compound  space group  system  theory  cell parameter a [angstrom]  lattice constant b [angstrom]  unit-cell parameter c [angstrom]  ρ [g/cm³]  average distance from each atom to its closest neighbor [angstrom]  minimum first-shell distance around O [angstrom]
IrPtO4  Cmmm  -1% uniaxial strain along [100]  DFT (PBE)  6.370  6.470  3.224  11.28  1.984  1.982